Calculated properties

[r2SCAN+rVV10] La3Pd3Bi4 (space group I-43d) (remark: metallic, and in good metals electrons carry most of the heat): Pugh ratio (K/G) = 3.37, longitudinal wave velocity = 3.26 km/s, transverse elastic wave velocity vt = 1.50 km/s, average sound speed v_avg = 1.69 km/s, Debye temp. = 170 K, κ_min = 0.40 W m⁻¹ K⁻¹
[r²SCAN] CaPt3Ga2 (space group P6/mmm) (remark: metallic, and in good metals electrons carry most of the heat): Pugh ratio (K/G) = 2.00, longitudinal wave velocity = 4.57 km/s, transverse elastic wave velocity vt = 2.50 km/s, average sound speed v_avg = 2.79 km/s, Debye temp. = 318 K, κ_min = 0.78 W m⁻¹ K⁻¹
[r²SCAN] Sr2PdSnO6 (space group P21/c): Pugh ratio (K/G) = 2.21, longitudinal wave velocity = 6.29 km/s, transverse elastic wave velocity vt = 3.34 km/s, average sound speed v_avg = 3.73 km/s, Debye temp. = 476 K, κ_min = 1.3 W m⁻¹ K⁻¹
[r²SCAN] LaMgIrZn2 (space group Imm2) (remark: metallic, and in good metals electrons carry most of the heat): Pugh ratio (K/G) = 2.38, longitudinal wave velocity = 3.82 km/s, transverse elastic wave velocity vt = 1.98 km/s, average sound speed v_avg = 2.22 km/s, Debye temp. = 243 K, κ_min = 0.58 W m⁻¹ K⁻¹
[r2SCAN+rVV10] Eu2SnS4 (space group Pbam) (remark: metallic, and in good metals electrons carry most of the heat): Pugh ratio (K/G) = 1.85, longitudinal wave velocity = 4.47 km/s, transverse elastic wave velocity vt = 2.50 km/s, average sound speed v_avg = 2.78 km/s, Debye temp. = 288 K, κ_min = 0.64 W m⁻¹ K⁻¹
[r²SCAN] YbCuPb (space group P63/mmc) (remark: metallic, and in good metals electrons carry most of the heat): Pugh ratio (K/G) = 1.84, longitudinal wave velocity = 3.04 km/s, transverse elastic wave velocity vt = 1.70 km/s, average sound speed v_avg = 1.90 km/s, Debye temp. = 200 K, κ_min = 0.45 W m⁻¹ K⁻¹
[r2SCAN+rVV10] KBiGeS4 (space group P21/c): Pugh ratio (K/G) = 1.47, longitudinal wave velocity = 3.23 km/s, transverse elastic wave velocity vt = 1.93 km/s, average sound speed v_avg = 2.13 km/s, Debye temp. = 215 K, κ_min = 0.45 W m⁻¹ K⁻¹
[r²SCAN] Y2PtSi3 (space group P6/mmm) (remark: metallic, and in good metals electrons carry most of the heat): Pugh ratio (K/G) = 1.58, longitudinal wave velocity = 5.77 km/s, transverse elastic wave velocity vt = 3.38 km/s, average sound speed v_avg = 3.75 km/s, Debye temp. = 414 K, κ_min = 0.96 W m⁻¹ K⁻¹
[r²SCAN] cubic SnWO4: Pugh ratio (K/G) = 1.12, longitudinal wave velocity = 2.63 km/s, transverse elastic wave velocity vt = 1.68 km/s, average sound speed v_avg = 1.85 km/s, Debye temp. = 216 K, κ_min = 0.51 W m⁻¹ K⁻¹
[r²SCAN] La3Mg3AuIn2 (space group P-62m) (remark: metallic, and in good metals electrons carry most of the heat): Pugh ratio (K/G) = 2.26, longitudinal wave velocity = 3.66 km/s, transverse elastic wave velocity vt = 1.93 km/s, average sound speed v_avg = 2.16 km/s, Debye temp. = 212 K, κ_min = 0.46 W m⁻¹ K⁻¹
[r2SCAN+rVV10] Y4SnAsSe2 (space group P2/m) (remark: metallic, and in good metals electrons carry most of the heat): Pugh ratio (K/G) = 1.55, longitudinal wave velocity = 4.89 km/s, transverse elastic wave velocity vt = 2.88 km/s, average sound speed v_avg = 3.19 km/s, Debye temp. = 322 K, κ_min = 0.68 W m⁻¹ K⁻¹
[r²SCAN] Sr2PdIn8 (space group P4/mmm) (remark: metallic, and in good metals electrons carry most of the heat): Pugh ratio (K/G) = 1.71, longitudinal wave velocity = 3.44 km/s, transverse elastic wave velocity vt = 1.97 km/s, average sound speed v_avg = 2.19 km/s, Debye temp. = 220 K, κ_min = 0.47 W m⁻¹ K⁻¹